Computed values

With HISS, we obtain for a neutral platinum vacancy (next to 4 Pt and 4 Zn) in La2Pt5Zn5 [Pmmm, #47] (periodic cell with 24 atoms) a density of states within about 0.4 eV of the Fermi energy of 0.348 states/eV per atom.

Calculations on a palladium-for-gallium substitution in chalcopyrite CuGaTe2 (1 in every 10 substituted) with r2SCAN meta-GGA yield a substitution energy of 1.18 eV.

With HSE06 hybrid DFT, we obtain for a neutral Si vacancy (next to 2 Ge and 2 Si) in SiGe [R3] (32-atom cell, Si-rich) (remark: doubtful: it includes the strain energy of another functional's geometry) an E_form of 1.91 eV.

Calculations on Cl substituting for Se in Cd3S2Se [Fdd2] (1 in 4) with PBEsol+D3(BJ) (remark: doubtful: it includes the strain energy of another functional's geometry) yield a substitution energy of 0.36 eV.

With r2SCAN meta-GGA, we obtain for PtCo2Cu2Al5 [C2/m, #12] a density of states within about 0.4 eV of the Fermi energy of 0.399 states/eV per atom.

With HISS, we obtain for IrRhZn4Si2(11-20) [P-6m2, #187] (6.0-Å-thick slab) (remark: doubtful: the cell's symmetry or starting geometry may have kept it from a lower structure) an electron work function of 4.85 eV.

With PBEsol+DMFT, we obtain for a neutral bromine vacancy in CsMnBr3 [P63/mmc, #194] (periodic cell with 30 atoms) (remark: not the ground state) a largest lasting magnetic moment of any d shell in the paramagnetic regime of 4.869 μB and a maximum instantaneous local moment of a d shell of 4.882 μB.

Calculations on an iridium-for-nickel substitution in Ba3NiO4 [R-3c, #167] (1 in every 4 substituted) with r2SCAN meta-GGA (remark: doubtful: the run may have ended in a false, metastable or unconverged electronic or spin state) yield a computed largest E_g near the Fermi energy of 0.738 eV and a computed energy separation between the highest filled and lowest empty states of 0.000 eV.

With r2SCAN meta-GGA, we obtain for Ba2Sc2Cu2Te3Se3 [Cm, #8] a mean nearest-neighbour distance of Te of 2.605 Å and a mean nearest-neighbour distance of Se of 2.440 Å.

With optPBE-vdW, we obtain for Hg3STe2(100) [Imm2, #44] (8.9-Å-thick slab) a surface energy of 0.21 J m-2.

With r2SCAN meta-GGA, we obtain for Ag2HgSiS4 [I-42m, #121] a V/N of 22.4 Å^3/atom.

With SevenNet-l3i5 (machine-learned potential), we obtain for BSi2P(110) [I-42d, #122] (8.8-Å-thick slab) a surface energy of 1.30 J m-2.

Calculations on the (010) surface of TiAl5 [C2/m] (4.3 Å film) with r2SCAN meta-GGA yield a density of states within about 0.2 eV of the Fermi energy of 0.403 states/eV per atom.

Calculations on BaIrIn2(11-20) [R3m, #160] (7.0-Å-thick slab) with DFT (PBEsol) yield an electron work function of 2.75 eV.

Calculations on SrCaIrAuIn4 [P1, #1] with r2SCAN+SOC (remark: doubtful: it includes the strain energy of another functional's geometry) yield an energy of mixing ΔE_mix (reference states: Sr2IrAuIn4 and Ca2IrAuIn4, both in space group Amm2) of 5.037 meV atom⁻¹.

With DFT (PBEsol), we obtain for Ti4InAg5Al6 [Fmmm, #69] a V/N of 16.3 Å^3/atom.